First-principles data

Task: estimate the AM05 result for Ni₃Pd₂ in Pm, #6.
Answer: net magnetic moment 0.54 μB per atom

Q: What does HSE06+D3(BJ) give for an atomically thin sheet of HfPt₂Se₈Ti in C2, #5 (1 monolayer) (remark: doubtful: the result may have an error that comes from the set-up or the analysis)?
A: The electron affinity is 4.49 eV.

Task: estimate the r2SCAN result for a Bi dopant on a Te site (site 1 of 2) in InScTe₂ in R3m, #160 (1 out of 14).
Answer: density of states within about 0.4 eV of the Fermi level 0.141 states/eV per atom

Task: estimate the r2SCAN result for a (100)-oriented surface of Ge₂Sn in Imma, #74 (8.4 Å film with H-terminated surfaces).
Answer: electron affinity 3.58 eV

Q: What does r2SCAN give for a Sb dopant on a Cd site in Ag₂CdSSe₃Si in Cm, #8 (1 out of 4) (remark: doubtful)?
A: The net spin moment of the cell is 0.259 μB and the largest spin moment on one atom is 0.091 μB.

Q: What does PBEsol give for CuGaSTe in Cc, #9?
A: The hole mass (harmonic mean over directions) is 0.215 m_e, the shear modulus (Hill average) is 30.74 GPa, the Young's modulus (Hill average) is 80.49 GPa, the Poisson's ratio (Hill average) is 0.309 and the longitudinal speed of sound in a polycrystal is 4.522 km/s.

Task: estimate the SCAN+rVV10 result for an atomically thin sheet of GaSbTe₃ in P2₁/m, #11 (1 monolayer) (remark: doubtful: it includes the strain energy of another functional's geometry).
Answer: formation energy -0.10 eV per atom

Task: estimate the HSE06 result for a (100)-oriented surface of AgW₅ in Cmmm, #65 (film 9.1 angstroms in thickness).
Answer: calculated band gap 0.00 eV

Task: estimate the mBEEF result for a Se dopant on a S site in CdI2-type S₂Si (with 3.12% selenium).
Answer: calculated widest gap near the Fermi level 1.877 eV and calculated gap between filled and empty levels 1.877 eV

Task: estimate the r²SCAN+SOC result for As substituting for Sn in Cu2HgSnS4 in I-42m (1 in 4).
Answer: substitution energy 1.69 eV

Task: estimate the SevenNet-0 (machine-learned potential) result for YbPdPt4 in Cmmm.
Answer: shear modulus (Hill average) 51.04 GPa, Young's modulus (Hill average) 137.8 GPa, highest zone-centre vibration of the computed cell 240.1 cm⁻¹, Poisson's ratio (Hill average) 0.350, longitudinal speed of sound in a polycrystal 3.714 km/s and transverse speed of sound in a polycrystal 1.784 km/s

Task: estimate the PBEsol result for a (110) surface slab of AsNZr₂ (approximately 8 Å thick, {100} in cubic notation).
Answer: work function 3.59 eV